DFT results

LuBiPoSe2 (space group R3m, No. 160); optB86b-vdW; atomic volume: 30 Å³/atom
KAuH3 (space group I4/mmm, No. 139); DFT-r2SCAN; formation enthalpy: -0.2 eV atom⁻¹
LiOH·H2O (space group C2/m, No. 12); r²SCAN+rVV10; crystallographic density Dx: 1.59 g/cc; energy relative to competing phases: -23 meV/atom; cohesive energy: 3.78 eV atom⁻¹; vs measured: density 1.51 g/cm³ (monoclinic)
Ni5In2Si6O20 (space group P-1, No. 2); r²SCAN+U; atomic volume: 10 Å³/atom